Calculated properties

Mo4Re (space group I4/m) by PET-OMat-S (machine-learned potential) -> elastic stiffness coefficient c44 106.8 GPa, isotropic Poisson ratio (VRH) 0.307, polycrystalline longitudinal sound velocity 5.869 km/s, transverse sound velocity v_t of the polycrystalline aggregate 3.097 km/s, Debye temperature (elastic) 412.2 K; vs expt.: Mo0.8Re0.2 (alloy, β (bcc)): Debye temperature = 420 K (calorimetric)
Mn4GeTe5 (space group R-3m) by optB88-vdW (remark: not the ground state; doubtful: it includes the strain energy of another functional's geometry) -> formation energy from the elements 0.00 eV/atom
Cr2ZrS4 (space group C2/m), NM calculation by DFT (PBEsol) -> cell volume per atom 15.6 Å3/atom
Au2Ag2Ga (space group P4/mbm), ε_[110] = -2%, uniaxial by DFT (r2SCAN) -> DOS within ~0.2 eV of E_F 0.298 states/eV per atom, longitudinal stress in uniaxial tension (+) or compression (−) -1.515 GPa